We ran r²SCAN on B3 Sc2 (space group Cmcm) and found that its magnetization M is 0.0 μB per atom.
When Ho3 S6 Tm2 (space group C2/m) is calculated with linear response in r2SCAN, the electron-phonon interaction constant λ is 0.42.
We ran r2SCAN+rVV10 on Cl2 In1 Na1 (space group Cm) and found that its E_f is -1.5 eV/atom.
In the lab, Al2 O7 Si2 (metakaolinite) shows a density of 2.6 g/cm³ (298 K). When Al2 O7 Si2 (space group Pmn21) is calculated with HSE06, the calculated smallest valence-to-conduction band separation at the same k-point is 6.80 eV, the calculated density is 2.21 g/cc and the E_compound − E_competing phases is 72 meV/atom.
When LiIn2GaAs2Se2 (space group P-4m2) is calculated with r2SCAN+rVV10, the E_f is -0.7 eV/atom.
When Be3 Pd1 Te4 (space group P-4m2) (temperature: 300) is calculated with HSE06, the lattice thermal conductivity (LTC) along the highest-LTC direction, HSE06-BTE, 300 K is 30.52 W m⁻¹ K⁻¹, the isotropic average of κl at room temperature in the absence of isotopic disorder (HSE06 Boltzmann transport calculation) is 27.74 W m⁻¹ K⁻¹, the relative contribution of four-phonon processes to the scattering of heat-carrying modes at room temperature, from the Boltzmann transport equation with HSE06 is 7.8 %, the phonon mean free path at 50% cumulative lattice thermal conductivity at room temperature (BTE, HSE06) is 89.3 nm, the lattice contribution to the a-axis thermal conductivity at room temperature (HSE06 + BTE) is 30.52 W m⁻¹ K⁻¹ and the phononic thermal conductivity κph parallel to the crystallographic b axis at room temperature from the BTE at the HSE06 level is 30.52 W m⁻¹ K⁻¹.
When Hg1 Te2 Zn1 (space group Pna21) is calculated with Boltzmann equation in r2SCAN+rVV10, the Wigner coherence term as a fraction of the total lattice thermal conductivity at room temperature (r2SCAN, Boltzmann transport) is 10.00 %, the max-to-min anisotropy ratio of the phonon thermal conductivity at room temperature from r²SCAN BTE calculations is 1.20, the minimum principal component of κph(300 K) from the BTE at the r²SCAN level is 0.82 W m⁻¹ K⁻¹, the mean relative phonon linewidth at room temperature (BTE, r2SCAN) is 4.20 % and the average lattice thermal conductivity at room temperature (r2SCAN+rVV10) is 0.89 W m⁻¹ K⁻¹.
We ran r²SCAN on Mg1 Nb2 O4 (space group Pnnm) and found that its static dielectric constant ε0 is 12.